Calculations on a neutral S vacancy (site 1 of 8) in NbW4S8Se2 (Cm) (30-atom cell, from the pure elements) with HSE06 (remark: doubtful: it includes the strain energy of another functional's geometry) yield a ΔE_f of 3.30 eV.